Simulation summary

## YScPd (space group No. 189)
DFT (PBE) results
average volume per atom: 23.2 Å³/atom

## SrTeI (space group No. 129)
r2SCAN meta-GGA results
ρ: 5.30 g/cm³
energy relative to competing phases: 60 meV/atom
E_coh per atom: 3.37 eV/atom
density of states at the Fermi level: 0.16 per eV per atom

## RbFe2Cl2F5 (space group No. 139)
r2SCAN meta-GGA results
theoretical Eg^dir: 2.18 eV

## Sr2PbSbO6 (space group No. 14)
r2SCAN meta-GGA results
ρ: 6.85 g/cm³
energy relative to competing phases: 42 meV/atom
E_coh per atom: 4.76 eV/atom
density of states at the Fermi level: 0.19 per eV per atom